Calculations on an O atom (of a hydroxyl; neighbours Ga at 1.89 Å (which has 4 O), Zn at 2.14 Å (4 O), Zn at 2.43 Å (4 O); H at 0.980 Å; 0.98 Å from the defect) at interstitial H (charge -1; as a hydroxyl; nearest metals Ga at 2.3 Å, Ga at 2.4 Å, Ga at 2.7 Å, Zn at 2.7 Å and Zn at 2.7 Å) in amorphous InGaZnO$_{4}$ with r2SCAN ΔSCF (remark: a learned potential made the glass; the structure isn't a minimum in HSE06; it may ionize in a larger cell; metals trap two of the electrons, and in HSE06 such forms are almost never as stable as charge +1; includes a lasting rearrangement of the glass; without the cell's charged background, about 0.2 eV higher per unit of positive charge) yield a ΔBE(O 1s) relative to the O mean in the defect-free film of 1.50 eV. With r2SCAN ΔSCF on r2SCAN+rVV10 geometries, we obtain for an O atom (in a molecule with no bond to the surface; bonded to C; accepting 2 H bonds from O) of intact adsorbed butanal on α-cristobalite SiO$_{2}$ (101) with silanol number α$_{OH}$ = 4.9 nm⁻² (single silanols) (areal coverage of 0.61 per square nanometer) (remark: not checked against measurements; at best metastable, as a reacted form is lower) a core-level O 1s binding-energy shift (relative to O bonded to C in gaseous butanal) of 0.54 eV, an initial-state part of the O 1s shift (relative to O bonded to C in gaseous butanal) of 1.51 eV and a final-state (screening) part of the O 1s shift (relative to O bonded to C in gaseous butanal) of -0.97 eV.